Computed values

* beta-Si3N4, tantalum incorporated on the silicon sublattice, charge 0, spin 1/2, about Cs symmetry, nucleus: N with 2 Si at 1.72 Å and 1 Ta at 2.01 Å, 2.01 Å from the atom with the most spin: HSE06 principal ¹⁴N hyperfine value (smallest in size) 2.74 MHz, principal ¹⁴N hyperfine value (middle in size) -3.50 MHz, principal ¹⁴N hyperfine value (largest in size) -3.76 MHz, core-polarization part of the isotropic ¹⁴N hyperfine coupling -1.68 MHz